DFT results

HfCo6Si6 (P6/mmm, No. 191) was studied in PET-OMat-S (machine-learned potential) (remark: without LO-TO splitting), where its highest zone-center phonon frequency equals 512 cm-1.

Within MACE-MPA-0 (machine-learned potential), Fe11Si (Cmmm, No. 65) (remark: without LO-TO splitting) is found to have a highest zone-center phonon frequency of 303 cm-1.

Within SevenNet-l3i5 (machine-learned potential), Cs2PdAuO4 (Amm2) (remark: without LO-TO splitting) is found to have a highest zone-center phonon frequency of 581 cm-1.

Within PBEsol, HfZr2Ru3 (P-3m1, No. 164) (remark: without LO-TO splitting) is found to have a highest zone-center phonon frequency of 217 cm-1.

V2Fe (P-3m1, No. 164) was studied in PBEsol (remark: without LO-TO splitting), where its highest zone-center phonon frequency equals 317 cm-1.

YRh2Bi2 (Pmmn, No. 59) was studied in PET-MAD-S 1.6 (machine-learned potential) (remark: without LO-TO splitting), where its highest zone-center phonon frequency equals 168 cm-1.

Ni3Ge2 (Pmma) was studied in MACE-MPA-0 (machine-learned potential) (remark: without LO-TO splitting), where its highest zone-center phonon frequency equals 291 cm-1.

Within PET-OMat-S (machine-learned potential), Ni2AgSn4 (R-3m) (remark: without LO-TO splitting) is found to have a highest zone-center phonon frequency of 184 cm-1.

Within PBEsol, CoTi2Ge2 (P4/mbm, No. 127) (remark: without LO-TO splitting) is found to have a highest zone-center phonon frequency of 335 cm-1.

Within PET-OMat-S (machine-learned potential), ordered In0.25Ga0.75 (I4/mmm, No. 139) (remark: without LO-TO splitting) is found to have a highest zone-center phonon frequency of 144 cm-1.

LaY4Al2 (R-3m, No. 166) was studied in PBEsol (remark: without LO-TO splitting), where its highest zone-center phonon frequency equals 253 cm-1.

Co2Ni2Cu (P-3m1, No. 164) was studied in PET-OMat-S (machine-learned potential) (remark: without LO-TO splitting), where its highest zone-center phonon frequency equals 288 cm-1.

Within PBEsol, La3CuO6 (P2/m, No. 10) (remark: without LO-TO splitting) is found to have a highest zone-center phonon frequency of 602 cm-1.

Within PBEsol, Sc5Al3 (I4/mmm) (remark: without LO-TO splitting) is found to have a highest zone-center phonon frequency of 294 cm-1.

LiSr2RuO6 (I4/m, No. 87) was studied in SevenNet-l3i5 (machine-learned potential) (remark: without LO-TO splitting), where its highest zone-center phonon frequency equals 695 cm-1.

Within PBEsol, Sr6SiSn2 (P-62m) (remark: without LO-TO splitting) is found to have a highest zone-center phonon frequency of 202 cm-1.

MgRhSi2 (Cmcm, No. 63) was studied in PBEsol (remark: without LO-TO splitting), where its highest zone-center phonon frequency equals 359 cm-1.

Within PET-MAD-S 1.6 (machine-learned potential), KCd2Zn2As3 (R-3m) (remark: without LO-TO splitting) is found to have a highest zone-center phonon frequency of 229 cm-1.

MoNiB2 (P2_1/m, No. 11) was studied in PBEsol (remark: without LO-TO splitting), where its highest zone-center phonon frequency equals 895 cm-1.

YZnGa3 (I4mm) was studied in PBEsol (remark: without LO-TO splitting), where its highest zone-center phonon frequency equals 273 cm-1.

Ca2In3 (Fdd2, No. 43) was studied in MACE-MPA-0 (machine-learned potential) (remark: without LO-TO splitting), where its highest zone-center phonon frequency equals 154 cm-1.

Within LDA, KAgF6 (R-3m) (remark: without LO-TO splitting) is found to have a highest zone-center phonon frequency of 620 cm-1.

PtPd5GeSi2 (Amm2, No. 38) was studied in PBEsol (remark: without LO-TO splitting), where its highest zone-center phonon frequency equals 382 cm-1.

Within PET-MAD-S 1.6 (machine-learned potential), SrRuRhP2 (I-4m2, No. 119) (remark: without LO-TO splitting) is found to have a highest zone-center phonon frequency of 391 cm-1.